{"compound": "RhCuAl", "space_group": "Pmmm", "system": "in the CoCuAl lattice", "method": "GGA-PBEsol", "mean distance to the nearest neighbour [Å]": 2.369, "mean distance from the Rh site to its 10 nearest neighbours [Å]": 2.571}
{"compound": "indium sulfide (In2S3)", "space_group": "R-3c", "system": "-1.5% biaxial strain parallel to (11-20)", "method": "HSE06@PBE", "calculated band gap [eV]": 1.55, "lab value": "unstrained In2S3 (β, I41/amd): band gap = 2.0 eV (direct)"}
{"compound": "MoSSe", "space_group": "P-6m2", "system": "+3.6% biaxial strain parallel to (0001)", "method": "PET-OMAD-S+D3(BJ) (machine-learned potential)", "energy relative to the unstrained cell [meV/atom]": 34.56, "mean in-plane stress, positive in tension [GPa]": 8.422}
{"compound": "rock-salt SnTe", "space_group": "Fm-3m", "method": "r²SCAN", "density [g/cm³]": 6.329, "mean distance to the nearest neighbour [Å]": 3.185, "lattice constant a [Å]": 6.370, "mean distance from the Sn site to its 6 nearest neighbours [Å]": 3.185, "lab value": "density = 6.43 g/cm³ (NaCl type), a = 6.298 Å (cubic)"}